{"compound": "clean Si(001)-2×1", "system": "band of the rock of SiH3 bonded to C (the higher in wavenumber of 2 such; 2 modes per cell) at the reacting site after the step SiH4(g) → SiH3* + H* (at the two atoms of one dimer (bare Si and bare C)), 2.4 nm² cell", "method": "rev-vdW-DF2", "remark": "not checked against measurements; the product may have lower forms", "infrared intensity (per cell, field normal to the surface) [km/mol]": 1.9}